Simulation summary

Within Boltzmann equation in r2SCAN, with Be's mass set to 112.4, BeCd3S4 (I-42m) (temperature: 300, grain: 20, mass of: Be, mass: 112.4) is found to have a r2SCAN Boltzmann-transport lattice thermal conductivity κ_lat at 300 K, averaged over x, y and z, with the mass of one element artificially changed of 8.70 W m-1 K-1, a largest principal value of the r2SCAN BTE lattice thermal conductivity tensor at 300 K with the mass of one element artificially altered of 8.94 W m-1 K-1, a r2SCAN BTE phonon thermal conductivity κph in the direction of poorest heat conduction at 300 K, with one element assigned a different mass of 8.22 W m-1 K-1, a r2SCAN-BTE phonon thermal conductivity anisotropy factor (highest/lowest direction) at 300 K after changing the atomic mass of one element of 1.09, a mean phonon thermal conductivity of the isotopically pure crystal at 300 K from the Boltzmann transport equation in r2SCAN, with the mass of one element altered of 8.91 W m-1 K-1 and an average frequency-normalised phonon broadening at 300 K from Boltzmann transport in r2SCAN with a modified mass for one element of 0.98 %.
Within AMSET without the carriers' screening of phonons (r2SCAN's bands fitted to HSE06's, with spin-orbit coupling), UNa2TeO7 (Ama2) is found to have an n-type carrier mobility at 900 K computed with AMSET of 0.0 cm²/(V s), an n-type PF_max at 900 K calculated with AMSET of 0.2 μW/(cm K²), a Seebeck coefficient calculated with AMSET at 900 K and an electron concentration of 10¹⁹ cm⁻³ of -613 μV K⁻¹, a peak dimensionless figure of merit for electron carriers at 900 K with an assumed phonon thermal conductivity κph of 0.02, a μe (AMSET, 900 K, second-best axis) of 0.0 cm²/(V s) and an electron POP scattering rate at 900 K (undoped crystal) of 364.0 per ps.
Ag2O3 (Fdd2) was studied in r2SCAN (remark: without LO-TO splitting), where its highest optical phonon frequency at Γ equals 578 1/cm.
A (112) slab of CuPd5Mn2 (I4/mmm) was studied in r2SCAN, where its surface energy equals 1.74 J/m^2.